Computed values

Compound  Case  Functional  Remark  Result
extra Pd atom adsorbed on the terminating Pd layer of Fe2P-type Pd2Si(11-20)  unreconstructed, termination with the lowest surface energy  r²SCAN  not checked against measurements; a lower path may exist; this ideal face wouldn't be stable in equilibrium; the crystal distorts easily, so it may depend on the cell  magnitude of the saddle's imaginary frequency (across [001]) 0.9 THz
Si vacancy on Si-terminated fluorite CoSi2(311)  unreconstructed, termination with the lowest surface energy  r²SCAN  not checked against measurements; a lower path may exist; this ideal face wouldn't be stable in equilibrium  magnitude of the saddle's imaginary frequency (across [0-11]) 4.9 THz